First-principles data

| Formula | Case | Functional | Remark | Result |
|---|---|---|---|---|
| clean Si$_{0.5}$Ge$_{0.5}$(001)-2×1 | band of the twist of SiH2 bonded to two Si (mixed with the wag of SiH2 bonded to two Si; rock of SiH3 bonded to Si; one mode per cell) at the reacting site after the step Si2H6(g) → Si2H5* + H* (at the two atoms of one dimer (bare Si and bare Si)), cell area 2.5 nm² | r²SCAN+rVV10 | the product may have lower forms | harmonic frequency ω 678 cm⁻¹; harmonic wavenumber with deuterium substituted for hydrogen 497 cm⁻¹ |
| ClF3 adsorbed on fluorinated bixbyite In2O3(111), with 3.4 bridging F per nm² | coverage 0.56 per nm², reacted: split into FCl (on O) and 2 × F (on In), 2 Cl-F bonds opened | ωB97M-V//r²SCAN+rVV10 | not checked against measurements; other products may be lower | E$_{ads}$ for reactive adsorption from the gas phase (negative if exothermic) -2.92 eV |